Simulation summary

* Mg4TeS3 (space group Pm-3m): DFT-PBEsol harmonic average of the effective mass of holes over crystal directions 0.404 m_e, G_Hill 45.61 GPa, aggregate Young's modulus Y (VRH) 111.8 GPa, highest zone-center phonon frequency of the computed cell 339.6 1/cm, excess enthalpy over a mechanical mixture of Fm-3m MgTe and Fm-3m MgS 120.9 meV atom⁻¹, ν_H 0.226
* Mn2Nb2O7 (space group C2/m): r2SCAN+rVV10 (remark: not the ground state) harmonic average of the effective mass of holes over crystal directions 1.606 m_e, largest single-site spin moment (m_max) 4.033 Bohr magnetons
* InGaAlN3 (space group P21): DFT-PBEsol harmonic average of the effective mass of holes over crystal directions 0.453 m_e
* YCl3 (space group C2/m), 2D sheet, 1-layer: PBE+D3(BJ) harmonic average of the effective mass of holes over crystal directions 1.602 m_e
* HfZrS4 (space group C2/m): optB88-vdW harmonic average of the effective mass of holes over crystal directions 0.713 m_e
* MoWS4 (space group Cm), 2D sheet, 2-layer slab: PBE+D3(BJ) harmonic average of the effective mass of holes over crystal directions 0.935 m_e
* Bi2Sb4Se3Te6 (space group C2/m), 2D sheet, 2-layer slab: PBE+D3(BJ) harmonic average of the effective mass of holes over crystal directions 0.244 m_e
* ScGa3O6 (space group R3): DFT (LDA) (remark: doubtful) harmonic average of the effective mass of holes over crystal directions 2.253 m_e